Calculated properties

| Crystal | Symmetry | Case | Method | Remark | Result |
|---|---|---|---|---|---|
| wurtzite gallium nitride | No. 186 | In substitutional on Ga next to a Mg substitutional on Ga, charge 0, spin 1/2, about C1 symmetry, nucleus: N with 2 Ga at 1.89 Å, 1 Mg at 2.03 Å and 1 In at 2.07 Å, 3.24 Å from the atom with the most spin | HSE06 | may not be the lowest state of this charge; the cell is far too small for this state; sensitive to the k-mesh | principal ¹⁴N hyperfine value (smallest in size) -1.16 MHz; principal ¹⁴N hyperfine value (middle in size) -1.17 MHz; principal ¹⁴N hyperfine value (largest in size) 5.38 MHz; core-polarization part of the isotropic ¹⁴N hyperfine coupling -2.21 MHz |
| α-cristobalite SiO2(101) with 4.9 single silanols per nm² | - | band of the Si-O stretch of O bonded to Si and Y (the lower in wavenumber of 2 such; one mode per cell) at the reacting site after the step Y-O-H* + HfCl4 → Y-O-HfCl3* + HCl (earlier: YCp3 binds at O-H and loses Cp as CpH, then H2O replaces the grafted group's Cp with OH, releasing CpH (twice)), 1.6 nm² cell | PBEsol | another conformer than in r2SCAN+rVV10; one OH had gained or lost an atom beforehand, which the equation doesn't show; the product may have lower forms | mean length of the stretching bonds 1.596 Å |